crystal & system & theory & remark & mean optical permittivity \\
\hline
t-Hf0.25Zr0.75O2:Y (P42/nmc) with 12.5% Y on the cation sublattice and 3.12% charge-compensating V_O on the O sublattice & zero external stress, random alloy modelled by one Zr21Hf7Y4O62 SQS & DFT-r2SCAN & not checked against measurements; the tetragonal cell is distorted, and is tetragonal only on average & 4.84 \\
tetragonal (P42/nmc) ZrO2 with Yb on 18.8% of the cation sites and compensating vacancies on 4.69% of the O sites & stress-free, one quasi-random Zr26Yb6O61 cell & DFT-HSE06 & not checked against measurements; the tetragonal cell is distorted, and is tetragonal only on average; nearer to cubic than to tetragonal & 4.51 \\
monoclinic (P21/c) ZrO2 with Lu on 3.12% of the cation sites and Ta on 3.12% of the cation sites & stress-free, one quasi-random Zr30LuTaO64 cell & DFT-r2SCAN & not checked against measurements & 4.86 \\
polar o-HfO2 co-doped on the cation sublattice with Al (3.12%) and V (3.12%) & zero external stress, random alloy modelled by one Hf30AlVO64 SQS & DFT-PBEsol & not checked against measurements & 5.25 \\
Hf0.5Zr0.5O2 (polar orthorhombic Pca2₁) doped with B on 6.25% of the cation sublattice and charge-balanced by vacancies on 1.56% of O sites & zero external stress, random alloy modelled by one Hf15Zr15B2O63 SQS & DFT (LDA) & not checked against measurements & 5.14 \\
Hf0.75Zr0.25O2 (Pca2₁) & zero external stress, random alloy modelled by one Hf24Zr8O64 SQS & r²SCAN+rVV10 & not checked against measurements & 4.82 \\
t-Hf0.5Zr0.5O2:Ca (P42/nmc) with 6.25% Ca on the cation sublattice and 3.12% charge-compensating V_O on the O sublattice & epitaxially strained to the (001) plane of the polar phase at +2% biaxial strain, in its own lowest-energy orientation, single Hf15Zr15Ca2O62 SQS & DFT (LDA) & not checked against measurements; the tetragonal cell is distorted, and is tetragonal only on average & 5.17 \\
monoclinic (P21/c) Hf0.5Zr0.5O2 with La on 3.12% of the cation sites, Al on 3.12% of the cation sites and compensating vacancies on 1.56% of the O sites & stress-free, one quasi-random Hf15Zr15LaAlO63 cell & r²SCAN+rVV10 & not checked against measurements & 4.68 \\